At the HSE06 hybrid DFT level, a (10-10) surface slab of Fe2Ge (thickness ~11 Å, Co replacing the outermost Fe atoms) (remark: doubtful) shows a WF of 4.5 eV.
At the SG4 level, the SrPt2In3(110) surface (Cmcm) (thickness t = 13.5 Å) shows a WF of 2.5 eV.
At the r2SCAN meta-GGA level, the SrWGaO5(110) surface (C2/c) (thickness t = 10.3 Å) shows a WF of 2.5 eV.
At the DFT (PBEsol) level, the (110) surface of LiScPdSn (F-43m) (9.1 Å film) shows a WF of 3.0 eV.
According to r2SCAN meta-GGA, the (110) surface of CaLa4Ag5 (P4/mmm) (5.2 Å film) has a WF of 2.8 eV.
At the DFT (PBEsol) level, the CaMg5Se6(010) surface (C2/m) (thickness t = 5.9 Å) shows a WF of 4.6 eV.
According to DFT (PBEsol), the (110) surface of Y4ScAu5 (P4/mmm) (9.9 Å film) has a WF of 3.4 eV.
At the r2SCAN meta-GGA level, the CaPd2PAs(100) surface (I4mm) (thickness t = 4.2 Å) shows a WF of 3.9 eV.
According to TM, the MnP-type rhodium monoarsenide(100) surface (thickness t = 5.6 Å) has a WF of 4.9 eV.
According to r2SCAN meta-GGA, the LaIr2Ga2(100) surface (P4/nmm) (thickness t = 4.3 Å) has a WF of 3.7 eV.
At the HSE06 hybrid DFT level, a (110) film of TiRh8 (about 11 Å thick ({100} on the underlying cubic axes)) shows a WF of 4.7 eV.
At the r²SCAN+SOC level, the Au3AgCu2(101) surface (P4/mmm) (thickness t = 10.9 Å) shows a WF of 4.7 eV.
According to HSE06 hybrid DFT, the (100) surface of Ti2TaNb3 (P-1) (10.4 Å film) has a WF of 3.9 eV.
At the r²SCAN+SOC level, the Sc4Ir2Si(10-11) surface (R-3m) (thickness t = 15.4 Å) shows a WF of 3.0 eV.
According to DFT (PBEsol), a (100) film of WCo2Ni (about 9 Å thick ({110} on the underlying tetragonal axes)) has a WF of 4.9 eV.
According to optB86b-vdW, a (10-10) surface slab of Mg3Sc3Pd2Au (slab thickness of about 12 Å, indexed in the ordered cell, Mg atoms nearest the surface replaced with In) has a WF of 3.9 eV.
According to vdW-DF, the CaRuAsF(100) surface (P4/nmm) (thickness t = 8.1 Å) has a WF of 3.5 eV.
At the TM level, a (111) film of Cu3Sn (about 9 Å thick) shows a WF of 4.6 eV.
At the r²SCAN+D3(BJ)+SOC level, the MgPt3(311) surface (Pm-3m) (thickness t = 10.6 Å) shows a WF of 4.7 eV.
According to DFT (PBEsol), the Mn2Al(110) surface (I4/mmm) (thickness t = 9.7 Å) has a WF of 4.9 eV.
According to TASK, the (11-20) surface of InTeS2 (R-3m) (7.5 Å film) has a WF of 4.2 eV.
At the DFT-LDA level, the BaMgAu2Zn(100) surface (I-4m2) (thickness t = 6.5 Å) shows a WF of 3.0 eV.
According to HSE06 hybrid DFT, a (11-20) surface slab of Ba2Pt (thickness ~9 Å, Cu replacing the outermost Pt atoms) (remark: doubtful: this k-mesh is coarse for a metal) has a WF of 2.4 eV.
According to HSE06 hybrid DFT, the Heusler HfPd2Sn(110) surface (thickness t = 11.5 Å) has a WF of 4.3 eV.